Simulation summary

InAlS3 [R3c, No. 161] by PBEsol → ΔE_f -0.8 eV/atom
La6GeSb2 [Amm2, No. 38] by LDA (remark: doubtful: it includes the strain energy of another functional's geometry) → ΔE_f -0.8 eV/atom
Ta3VCo2 [Fmm2, No. 42] by r2SCAN → mean atomic volume 15 Å^3/atom
Ti2Ru7 [Fmmm, No. 69], [001] axis strained uniaxially by +0.5% by r2SCAN → mean atomic volume 15 Å^3/atom